First-principles data

Calculations on the gas-phase dissociative ionization e⁻ + TiEtCl3 → TiEtCl2 + Cl⁺ + 2 e⁻ with r2SCAN-D4//ωB97X-D3(BJ) (remark: not checked against measurements) yield a 0 K thermochemical limit for the reaction of 17.50 eV.
Calculations on the gas-phase ion-pair formation e⁻ + ZrOBr → ZrBr⁺ + O⁻ + e⁻ with B2GP-PLYP-D3(BJ)//ωB97X-D3(BJ) (remark: not checked against measurements) yield a 0 K thermochemical limit for the reaction of 13.10 eV.
With ωB97M-V//ωB97X-D3(BJ), we obtain for the gas-phase dissociative ionization e⁻ + SeMe(CF3) → SeMe⁺ + CF3 + 2 e⁻ (remark: not checked against measurements) a 0 K thermochemical limit for the reaction of 11.63 eV.
Calculations on the gas-phase ion-pair formation e⁻ + Ru(allyl)(CO)2 → Ru(allyl)(CO)⁻ + CO⁺ + e⁻ with B2GP-PLYP-D3(BJ)//ωB97X-D3(BJ) (remark: not checked against measurements; a ground state's spin is unsure) yield a 0 K thermochemical limit for the reaction of 14.77 eV.
With B2GP-PLYP-D3(BJ)//ωB97X-D3(BJ), we obtain for the gas-phase dissociative electron attachment e⁻ + Co(MeCp)H → CoH + MeCp⁻ (remark: not checked against measurements; spin-contaminated; an electronic state is unsure) a 0 K thermochemical limit for the reaction of 2.01 eV.
Calculations on GeFBr⁺ formation from gas-phase GeF2Br (e⁻ + GeF2Br → GeFBr⁺ + F + 2e⁻) with B2GP-PLYP-D3(BJ)//ωB97X-D3(BJ) (remark: not checked against measurements) yield a 0 K thermochemical limit for the reaction of 13.43 eV.
With B2GP-PLYP-D3(BJ)//ωB97X-D3(BJ), we obtain for the gas-phase electron-impact dissociative ionization AgCl(NH3) + e⁻ → Cl⁺ + Ag(NH3) + 2e⁻ (remark: not checked against measurements) a 0 K thermochemical limit for the reaction of 17.04 eV.
With B2GP-PLYP-D3(BJ)//ωB97X-D3(BJ), we obtain for the gas-phase dissociative electron attachment e⁻ + InHMeCl → InHCl⁻ + CH3 (remark: not checked against measurements) a 0 K thermochemical limit for the reaction of 0.46 eV.
Calculations on the gas-phase dissociative ionization e⁻ + RuCpMe(CO) → RuCpMe⁺ + CO + 2 e⁻ with r2SCAN-D4//ωB97X-D3(BJ) (remark: not checked against measurements) yield a 0 K thermochemical limit for the reaction of 9.04 eV.
Calculations on the gas-phase dissociative electron attachment e⁻ + Si(OH)(OEt) → Si(OEt)⁻ + OH with CCSD(T)//ωB97X-D3(BJ) (remark: not checked against measurements) yield a 0 K thermochemical limit for the reaction of 4.89 eV.
Calculations on the gas-phase dissociative electron attachment e⁻ + Zr(OMe)3 → Zr(OMe)2⁻ + OCH3 with CCSD(T)//ωB97X-D3(BJ) (remark: not checked against measurements) yield a 0 K thermochemical limit for the reaction of 4.54 eV.
Calculations on the gas-phase dissociative ionization e⁻ + Cr(PF3)2 → Cr(PF3)⁺ + PF3 + 2 e⁻ with ωB97M-V//ωB97X-D3(BJ) (remark: not checked against measurements) yield a 0 K thermochemical limit for the reaction of 6.25 eV.